| Crystal | System | Method | Remark | γ_surf (mean of both faces) [J/m²] | ΔE vs. bulk monoclinic (P21/c) [meV per cation] | ΔE_bulk of the parent phase relative to the m-phase (P21/c) [meV per cation] | Vacuum-level difference ΔE_vac between the two sides (absolute value) [eV] |
|---|---|---|---|---|---|---|---|
| free-standing (001) slab of tetragonal (P42/nmc) HfO2 with 7 cation layers | indexed on a 3.6 × 3.6 × 5.2 Å cell, bare | HSE06 on r2SCAN+rVV10 geometries | not checked against measurements | 1.3 | 456.6 | 154.7 | 0.01 |